diffusion of the pair of substitutional Ru and a vacancy on Cu sites along the (112)[1-10] symmetric tilt grain boundary in θ-CuAl2 was studied in DFT-PBEsol (remark: not checked against measurements; a path might leave an antisite behind; a lower path may exist), where its Em along [1-10] equals 2.72 eV, its Em along [11-1] equals 2.72 eV, its minimum migration barrier over directions, relative to the bulk value equals 0.76 eV and its migration barrier in the easiest direction minus the bulk's, plus the segregation energy equals -0.77 eV.
Within DFT-r2SCAN, diffusion of the interstitial O along the coincidence interface of C54 TiSi2(001) with Ru(0001) (matched at 1:3 surface cells, rotated by 29.9°, Ru strained by 2% and 1.4%, with a the shortest axis and c the longest) (remark: this method missed its lab check; an idealized interface) is found to have an Em along [110] of 0.56 eV, a migration energy in the plane, orthogonal to [110] of 0.56 eV, a minimum migration barrier over directions, relative to the bulk value of 0.10 eV and a migration barrier in the easiest direction minus the bulk's, plus the segregation energy of -0.46 eV.
Ir migration by the vacancy mechanism in ZrB2 (P6/mmm) (on Zr's site, paired with a vacancy of Zr) was studied in RPBE on r²SCAN geometries (remark: not checked against measurements; activation energies built on it missed their lab check), where its migration barrier within the (001) plane equals 4.64 eV, its upper bound on the barrier to 3D long-range migration, Em equals 6.78 eV and its energy of the highest solute–vacancy exchange transition state above the lowest-energy solute–vacancy pair equals 2.68 eV.
Within PBEsol on r²SCAN geometries, Na migration by the vacancy mechanism in AuAl2 (Fm-3m) (on Al's site, paired with a vacancy of Al) (remark: not checked against measurements; activation energies built on it missed their lab check) is found to have a migration barrier in all three dimensions of 0.99 eV and an energy of the highest solute–vacancy exchange transition state above the lowest-energy solute–vacancy pair of 0.08 eV.